DFT results

Crystal; System; Theory; Remark; Result
an O vacancy with added S near the interface of amorphous SiO2 on amorphous InGaZnO4 (model 2); 0.4 Å into the amorphous SiO2 from interface 1; HSE06; "one site in one model; a metastable level; includes a wider rearrangement of the stack; this method missed its lab check"; "(+3/+2) charge transition level above the VBM of amorphous InGaZnO4 1.17 eV; (+2/+1) charge transition level above the VBM of amorphous InGaZnO4 1.47 eV; (+1/0) charge transition level above the VBM of amorphous InGaZnO4 0.76 eV"
V_O with H and F added, near the amorphous Al2O3/amorphous InGaZnO4 interface; 0.7 angstroms inside the InGaZnO4 (amorphous) from interface 2; HSE06; "one site in one model; one charge is only metastable; an unsure charge correction; this method missed its lab check"; (+2/+1) charge transition level above the VBM of amorphous InGaZnO4 5.85 eV